Computed values

Na5Cd12In12 (space group P-6m2) was studied in DFT (r2SCAN), where its ratio of the second-greatest to the greatest of the three principal plasma energies equals 1, its share of sunlight that a flat surface absorbs equals 24 %, its transmittance of daylight through a film 10 nm thick equals 20 %, its plasmonic quality −ε1/ε2 at 250 nm equals 2.77, its reflectance at 250 nm equals 77 % and its contrast of the reflectance between polarisations at 250 nm equals 5 points.
gold monosulfide (AuS) (space group C2/m) was studied in r²SCAN+rVV10, where its net moment equals 0.0 μB per atom.
The (2 1 1) face of BaCdTi2O6 (space group Fm-3m) was studied in DFT (r2SCAN), where its ionization potential equals 6.3 eV.
In experiments on BAs (F-43m), the smallest direct gap is 4.12 eV (298 K, ellipsometry) and the density is 5.22 g/cm³ (zincblende, 300 K). Within hybrid DFT (HSE06), cubic BAs (space group F-43m) is found to have a theoretical least direct gap of 4.12 eV, a density of 5.24 g/cm³ and an energy above competing phases of 14 meV/atom.